DFT results

1. gaseous GaMeEt, name: ethyl(methyl)gallium: ωB97M-V//ωB97X-D3(BJ) Ga 4p weight in the hole orbital created by vertical ionization 40 %, Ga 4s weight in the hole orbital created by vertical ionization 23 %, C 2p weight in the hole orbital created by vertical ionization 20 %, H 1s weight in the hole orbital created by vertical ionization 6 %, hole-orbital weight outside the occupied free-atom shells (vertical ionization) 8 %, RMS radius of the vertically ionized orbital 1.9 Å
2. gaseous GaMe(tBu), name: (tert-butyl)(methyl)gallium: ωB97M-V//ωB97X-D3(BJ) Ga 4p weight in the hole orbital created by vertical ionization 42 %, C 2p weight in the hole orbital created by vertical ionization 22 %, Ga 4s weight in the hole orbital created by vertical ionization 20 %, H 1s weight in the hole orbital created by vertical ionization 6 %, hole-orbital weight outside the occupied free-atom shells (vertical ionization) 7 %, RMS radius of the vertically ionized orbital 2.0 Å
3. gaseous GaMe(O2CH), name: (formato)(methyl)gallium: ωB97M-V//ωB97X-D3(BJ) Ga 4p weight in the hole orbital created by vertical ionization 34 %, Ga 4s weight in the hole orbital created by vertical ionization 30 %, C 2p weight in the hole orbital created by vertical ionization 17 %, O 2p weight in the hole orbital created by vertical ionization 7 %, hole-orbital weight outside the occupied free-atom shells (vertical ionization) 6 %, RMS radius of the vertically ionized orbital 1.8 Å
4. gaseous Ga(CF3)2, name: bis(trifluoromethyl)gallium: ωB97M-V//ωB97X-D3(BJ) Ga 4p weight in the hole orbital created by vertical ionization 36 %, Ga 4s weight in the hole orbital created by vertical ionization 26 %, F 2p weight in the hole orbital created by vertical ionization 11 %, C 2p weight in the hole orbital created by vertical ionization 10 %, C 2s weight in the hole orbital created by vertical ionization 7 %, hole-orbital weight outside the occupied free-atom shells (vertical ionization) 9 %